Calculations on Ba2 Bi1 Lu1 O6 (#148) with HSE06 yield a magnetic moment per atom of 0.00 Bohr magnetons per atom.
With PBE0, we obtain for Al1 Cs2 F6 Na1 (#225) a magnetic moment per atom of 0.00 Bohr magnetons per atom.
With r2SCAN+U, we obtain for Co1 In1 Li2 O4 (#91) a magnetic moment per atom of 0.00 Bohr magnetons per atom.
With r2SCAN, we obtain for Ce1 Gd1 Ni4 (#216) a magnetic moment per atom of 1.28 Bohr magnetons per atom.
With PBE, we obtain for Cu1 Li6 O10 (#8) a magnetic moment per atom of 0.05 Bohr magnetons per atom.
With r2SCAN, we obtain for Fe2 Na10 O7 (#8) a magnetic moment per atom of 0.00 Bohr magnetons per atom.
Calculations on Pt1 Sc1 Sn1 (#62) with r2SCAN yield a magnetic moment per atom of 0.00 Bohr magnetons per atom.
Calculations on Cu1 Li5 Mn2 P4 (#82) with r2SCAN yield a magnetic moment per atom of 0.67 Bohr magnetons per atom.
With r2SCAN, we obtain for Co1 Gd1 Ge3 (#107) a magnetic moment per atom of 0.00 Bohr magnetons per atom.
With optB86b-vdW, we obtain for TlInSe2 (Cmc21) a magnetic moment per atom of 0.00 Bohr magnetons per atom.
Calculations on vacancy-ordered double perovskite rubidium hexaiodopalladate with HSEsol yield a magnetic moment per atom of 0.00 Bohr magnetons per atom.
Calculations on KRhSe2 (R-3m) with PBE yield a magnetic moment per atom of 0.00 Bohr magnetons per atom.
With r2SCAN, we obtain for B1 K1 Li2 O3 (#62) a magnetic moment per atom of 0.00 Bohr magnetons per atom.
Calculations on Ca2FeO4 (Pnma) with r2SCAN+U yield a magnetic moment per atom of 0.57 Bohr magnetons per atom.
With PBEsol, we obtain for Th3P4-type La$_{3}$S$_{4}$ a magnetic moment per atom of 0.00 Bohr magnetons per atom.
With r2SCAN+rVV10, we obtain for Ga1 P1 Si4 (#156) a magnetic moment per atom of 0.00 Bohr magnetons per atom.
With r2SCAN, we obtain for I1 Ni1 Te1 (#131) (remark: the magnetic order is undecided) a magnetic moment per atom of 0.00 Bohr magnetons per atom.
With r2SCAN, we obtain for Co1 Mn4 Ni1 Pt2 (#123) a magnetic moment per atom of 2.37 Bohr magnetons per atom.
With r2SCAN, we obtain for Au3 H4 P3 (#24) a magnetic moment per atom of 0.00 Bohr magnetons per atom.
With r2SCAN, we obtain for Au2 In3 Mg3 (#224) a magnetic moment per atom of 0.00 Bohr magnetons per atom.
Calculations on Cl6 Tc1 V1 (#162) with r2SCAN+U+rVV10 yield a magnetic moment per atom of 0.00 Bohr magnetons per atom.
Calculations on As1 Cu1 Mn1 (#38) with r2SCAN (remark: the magnetic order is undecided) yield a magnetic moment per atom of 0.56 Bohr magnetons per atom.
Calculations on Cs2 Mg5 Pb3 (#129) with r2SCAN yield a magnetic moment per atom of 0.00 Bohr magnetons per atom.
With r2SCAN+U, we obtain for La2 O11 Ti4 (#65) a magnetic moment per atom of 0.00 Bohr magnetons per atom.